When TiFeO3 [R-3c] is calculated with SOGGA (remark: not the ground state), the formation energy is -1.92 eV per atom. When TiFeO3 (ilmenite, R-3) is measured, the formation enthalpy is -1239 kJ/mol (298 K).
We ran r2SCAN meta-GGA on Na2CrO4 [R-3] (+1% biaxial strain in the (0001) plane, other dimensions held) and found that its mean distance to the nearest neighbour is 1.827 Å, its shortest distance from O to its first shell of neighbours is 1.638 Å and its longest distance from O to its first shell of neighbours is 1.650 Å.
When MoV$_{2}$O$_{6}$ [P$\bar{3}$1m] is calculated with GGA-PBEsol, the volume is 10.0 Å³ per atom.
We ran GGA-PBEsol on Ag$_{4}$Ge$_{2}$S$_{4}$TeSe [Cm] (biaxially strained by +2% in the (001) plane) (remark: doubtful: the gap is so narrow that the bands may be inverted) and found that its hole mass (harmonic mean over directions) is 0.146 m_e.
When Ti4MnAu3 [P4/mmm] is calculated with r2SCAN meta-GGA, the density of states within about 0.2 eV of the Fermi level is 0.652 states/eV per atom, the spin polarisation near the Fermi level is 12.14 % and the largest spin moment on one atom is 0.760 μB.
When C$_{2}$H$_{7}$N$_{3}$Se$_{2}$ [P$\bar{1}$] is calculated with HSE06+D3, the electron effective mass is 1.68 electron masses.
When ordered Hf$_{0.25}$Ti$_{0.75}$O$_{2}$ [Immm] (uniaxial [100] strain of +1.6%) is calculated with GGA-PBEsol, the electron effective mass is 1.00 electron masses.
We ran r2SCAN meta-GGA on γ-Ni$_{3}$Mo (biaxially strained by +1.6% in the (001) plane) and found that its longest distance from Mo to its first shell of neighbours is 2.597 Å and its strain normal to the (001) plane is -1.283 %.